Formula; System; Functional; Remark; Activation energy for molecular desorption from the Arrhenius equation at 400 °C [eV]; log10[k_des,mol (s⁻¹)] at 250 °C; log10[k_des,mol (s⁻¹)] at 400 °C; log10[k_des,mol (s⁻¹)] at 550 °C
amorphous SiO2 with 4.1 OH per nm²; "MoOCl4 adsorbed on a full inhibitor layer of butylphosphonic acid (bound by BuPO3H2 + OH* → PC4H10O3* + H2O; 3.4 per nm²), less one molecule per cell,, 1.45 nm² cell"; transition-state theory on optB88-vdW//r²SCAN+rVV10; "not checked against measurements; one patch of a glass that a learned potential made; the slab has a lower form; with estimated vibrations"; 1.61; 2.6; 6.0; 8.2